{"formula": "orthorhombic Y₂AlSi₂", "sg": "Immm, No. 71", "case": "ε_biax = +1.5% in the (001) plane, all other strains zero", "xc": "r²SCAN", "mean distance to the nearest neighbour [Å]": 2.714, "shortest distance from Si to its first shell of neighbours [Å]": 2.426, "longest distance from Si to its first shell of neighbours [Å]": 2.667}
{"formula": "AgAl5Se8", "sg": "F-43m", "case": "-4.5% biaxial strain in the (001) plane, other dimensions held", "xc": "GGA-PBE", "mean distance to the nearest neighbour [Å]": 2.437, "shortest distance from Se to its first shell of neighbours [Å]": 2.425, "longest distance from Se to its first shell of neighbours [Å]": 2.661}
{"formula": "tetragonal LiTl₃Ga₃Bi", "sg": "P4mm, No. 99", "case": "shear strain of +2.4% between the [110] and [001] directions", "xc": "GGA-PBEsol", "mean distance to the nearest neighbour [Å]": 2.931, "shortest distance from Bi to its first shell of neighbours [Å]": 3.016, "longest distance from Bi to its first shell of neighbours [Å]": 3.722}
{"formula": "rhombohedral In₂Ga₅P₇", "sg": "R3m, No. 160", "case": "ε_biax = +1.5% in the (0001) plane, all other strains zero", "xc": "GGA-PBE", "mean distance to the nearest neighbour [Å]": 2.420, "shortest distance from Ga to its first shell of neighbours [Å]": 2.386, "longest distance from Ga to its first shell of neighbours [Å]": 2.453}